formula, space group, case, functional, remark, result, experiment
*CH2C(O)O → *CHC(O)O + *H over Ru(10-11), -, -, optB88-vdW//rev-vdW-DF2, the same calculation in rev-vdW-DF2 missed its lab check, "forward barrier Ea,fwd, referenced to the adsorbed reactant 0.75 eV", -
ordered Hf0.5Zr0.5O2, "Pc, #7", "silicon–hydrogen defect pair (Si_{Hf}–H_{i}), ferroelectric orthorhombic phase with alternating (001) planes of Hf and Zr, q = +1", r2SCAN meta-GGA, -, atoms-in-molecules (AIM) charge of one oxygen atom 3.9 Å from the defect's center -1.35 e; atoms-in-molecules (AIM) charge of one zirconium atom 4.1 Å from the defect's center 2.67 e; atoms-in-molecules (AIM) charge of one oxygen atom 5.1 Å from the defect's center -1.32 e; atoms-in-molecules (AIM) charge of one zirconium atom 5.8 Å from the defect's center 2.68 e, -
OAc⁻ formation via the gas-phase ion-pair process Li(OAc) + e → OAc⁻ + Li⁺ + e, -, -, CCSD(T)//ωB97X-D3(BJ), not checked against measurements, thermodynamic threshold energy at 0 K 7.40 eV, -
bare amorphous InGaZnO4, -, "etch step CF3I(g) → CF3 (on 1 O) + I (on 2 Zn) (CF3I breaking its C-I bond), 1.16 nm² cell", r2SCAN+rVV10, one patch of a glass that a learned potential made; so low a frequency is only rough, lower bound on the magnitude of the TS imaginary frequency 195 cm⁻¹, -
As substituting for Si at the (112)[1-10] symmetric tilt grain boundary in C11b MoSi2, -, one solute atom per 0.82 nm², DFT (PBEsol), not checked against measurements; the solute relaxes over 1 Å off that site, min E_seg vs. substitutional solute in bulk MoSi2 (E_seg < 0: segregation favored) -0.66 eV, -
*Al(CH3)3I → *Al(CH3)3 + *I on Al3Ta(110) (Al-terminated), -, -, rev-vdW-DF2, this method puts whole depositions too far uphill, reaction energy with each species adsorbed separately -0.51 eV, -
O3≡Ge• dangling bond near the GeO2/Ge(001) interface, -, "3.7 Å into the amorphous GeO2 from interface 2, total charge 0, reaction: Ge-H + H′2 → Ge-H′ + HH′", r2SCAN+rVV10, one path at one site in one model; not checked against measurements, ETS − EIS 3.13 eV, -
Ga2O3 with an amorphous structure, -, "O atom (bonded to 3 Ga at 1.82 to 1.98 Å) (the lower in coupling of 2 such), defect-free, melt-quenched sample 4", HSE06 on r2SCAN geometries, such values missed their lab check; a learned potential made the glass, NQCC C_Q for ¹⁷O -5.97 MHz, -
cassiterite (SnO2), -, "substitutional gallium on the tin site (GaSn), charge +1, spin 1, about C2v symmetry, nucleus: Sn with 6 O at 2.02 to 2.19 Å, 2.19 Å from the atom with the most spin, mean of 2 alike", PBEsol on HSE06 geometries, not a gapped ground state in this method, atomic spin population (Voronoi partitioning) -0.006 electrons, -
"aqueous GeH(GeH3)2-SiH3 + HF2⁻ reaction (Ge–Si cleavage, SiGe cluster model)", -, "3 additional explicit water molecules, 1 M etchant, direct pathway without adduct formation", LC-ωPBE-D3(BJ)/SMD//B3LYP-D4, "this method missed its lab check; no saddle was found, so a constrained structure stands in for it", "TS1 Gibbs energy minus the sum of the isolated reactant Gibbs energies (Ge-F formation, Ge-Si scission, T = 25 °C) 194.8 kJ/mol", -
Co(CH2CHCH2)(CO)3 + HCl → CoCl(CO)3 + CH3CHCH2 (gas-phase protonolysis), -, -, transition-state theory with Eckart tunneling on r2SCAN-D4//ωB97X-D3(BJ), "the same calculation in ωB97M-V missed its lab check on rates; needs a change of spin, so may be far slower", log10 of the HPL rate coefficient (cm³ molecule⁻¹ s⁻¹) on the triplet PES at 100 °C -28.5; log10 of the HPL rate coefficient (cm³ molecule⁻¹ s⁻¹) on the triplet PES at 200 °C -24.8; log10 of the HPL rate coefficient (cm³ molecule⁻¹ s⁻¹) on the triplet PES at 300 °C -22.4; log10 of the HPL rate coefficient (cm³ molecule⁻¹ s⁻¹) on the triplet PES at 400 °C -20.7, -
gas-phase reaction Al(MeCp)I2 → AlHI2 + cyclo[C(CH2)CHCHCHCH], -, -, ωB97M-V//PBE0-D3(BJ), not checked against measurements, reaction enthalpy at 298 K 213.5 kJ/mol, -
*SiH2Cl2 → *SiH2Cl + *Cl over Mo(321), -, -, harmonic transition-state theory on rev-vdW-DF2, this method missed its lab check on barriers; it probably has a faster way to split; the saddle is mainly another motion than the bond's breaking; further bonds break past the saddle, "log10(k1/s⁻¹), forward step, T = 200 °C 12.6; log10(k1/s⁻¹), forward step, T = 300 °C 12.6; log10(k1/s⁻¹), forward step, T = 400 °C 12.7; common logarithm of the rate constant of the back reaction in s⁻¹ per site, at 300 °C and unit coverages -17.5; common logarithm of the reaction probability per molecule striking the surface from the gas at 300 °C 0.0", -
C54 TiSi2, Fddd, "Ge migration by the vacancy mechanism, path: the lowest for long-range travel along one line, on Si's site, paired with a vacancy of Si", RPBE, a rival form or path lies close; not checked against measurements, migration volume (positive if pressure raises the barrier) 1.5 Å³; rate of change of the diffusion barrier with equibiaxial tensile strain in the (001) plane -7 meV/%; slope of the hopping barrier versus tensile strain for uniaxial loading along [100] -22 meV/%, -
amorphous indium gallium oxide with an atomic In:Ga ratio of 3:1, -, "O atom (bonded to 4 In at 2.12 to 2.50 Å), defect-free, melt-quenched sample 3", LAK on r2SCAN geometries, such values missed their lab check; a learned potential made the glass, NQCC C_Q for ¹⁷O 2.81 MHz, -
the Nb adatom on Si-terminated C40 NbSi2(10-10), -, top atoms shifted to the lowest form found in the cut's own cell, r2SCAN meta-GGA, not checked against measurements; its lowest form is Nb on Si's site plus Si adatom; a lower path may exist; may not be converged with the cell's size; uses lower magnetic states in which it wasn't relaxed, "attempt frequency ν0 (Vineyard) along [010] 62 THz; absolute value of the imaginary vibrational frequency at the transition state, along [010] 3.1 THz", -
cleavage of the Zr-N bond by aqueous F⁻ in the ZrF3-NHZr(OH)3 cluster model of an oxidized Zr nitride surface, -, "3 additional explicit water molecules, 1 M etchant, pathway in which the metal first binds the incoming group", ωB97M-V/SMD//B3LYP-D4, "this method missed its lab check; includes the metal's uptake of water; the metal may hold too few waters; forms with a further bridge, which can be much lower, were left out", "Gibbs free energy of the reactant complex relative to the separated reactants at 25 °C -143.4 kJ/mol; G(TS1) − G(separated reactants) for Zr–F formation at 25 °C -129.0 kJ/mol; ΔG of the intermediate vs. separated reactants (bond intact, new ligand other than H2O on the metal, 25 °C) -207.6 kJ/mol; free energy of the second transition state (Zr–N bond breaking) relative to the isolated reactants at 25 °C -123.6 kJ/mol; Gibbs free energy change from the separated reactants to the product complex at 25 °C -224.4 kJ/mol", -
monoclinic Hf0.5Zr0.5O2 (P21/c), -, "epitaxially strained to the (001) plane of the polar phase at +3% biaxial strain, in its own lowest-energy orientation, single Hf16Zr16O64 SQS", HSE06 on r2SCAN+rVV10 geometries, not checked against measurements, calculated band gap 5.4 eV, -
"TiN (100), bare", -, "reaction Ru(EtCp)(dmpd) → Ru(dmpd)* + EtCp* (Ru(EtCp)(dmpd) = (2,4-dimethylpentadienyl)(ethylcyclopentadienyl)ruthenium) at a full inhibitor layer of trimethoxy(propyl)silane (bound by Si(nPr)(OMe)3 → SiC5H13O2* + CH3O*; 1.7 per nm²), surface cell area 1.78 nm², p = 10 Pa", transition-state theory on r2SCAN+rVV10, "not checked against measurements; from a constrained structure, not a true saddle; its electronic state is in doubt; with estimated vibrations", "Arrhenius parameter Ea for the rate constant from the adsorbed state at 250 °C 3.13 eV; log10(A / s⁻¹) for the reaction from the adsorbed state at 250 °C 13.9; log10 of the forward rate constant from the adsorbed state (s⁻¹) at 250 °C -16.2; log₁₀ of the forward reaction rate per surface site (s⁻¹) at 250 °C, back reaction ignored -25.9", -
ordered Ge0.25Si0.75, "P-4m2, #115", "argon at an interstitial site (Ar_{i}), ordered phase of the alloy", r2SCAN with HSE06 band edges, a lower state may be missing; this method missed its lab check, only stable charge state 0.00 e, -
Pd5GaAs, "P4/mmm, #123", -, r2SCAN meta-GGA, -, unit-cell parameter a 3.958 Å; lattice constant c 6.884 Å, "a = 3.949, c = 6.876 Å (tetragonal)"
adsorbed CH3C(CH)NH2 on Al/Ni-terminated NiAl(110), -, -, rev-vdW-DF2, -, shortest C–Al bond length between adsorbate and surface 1.98 Å; shortest C–Ni bond length between adsorbate and surface 2.08 Å; shortest N–Al bond length between adsorbate and surface 2.04 Å; longest carbon-carbon bond length in the adsorbate 1.51 Å; length of the C–N bond in the adsorbed state 1.49 Å, -
SnS-type GeSe monolayer, -, "-1% biaxial strain, nonpolar reference structure in the polar cell", r2SCAN meta-GGA, "not checked against measurements; the gap closes away from the polar form, so it's sensitive to the k-mesh", ΔE vs. the polar structure 682.60 meV per 4-atom cell, -
an N dangling bond (backed by three Ga) near the interface of Al2O3 on GaN(0001), -, "1.1 Å into the GaN from interface 2, the N face, (000-1), of GaN against Al2O3, total charge +1, reaction: among the atoms of N-H + H on an anion, a step that breaks N-H, Al-O, Al-O, Al-O and O-H and forms N-H, Al-O, O-Al, Al-O and O-H", r2SCAN meta-GGA, one path at one site in one model; not checked against measurements, "initial state (IS) energy with the zero set at the noninteracting neutral dangling bond, gas-phase H2 and GaN valence-band-edge hole -2.70 eV; final-state energy relative to the isolated neutral dangling bond, gas-phase H2 and a hole at the GaN VBM -2.98 eV", -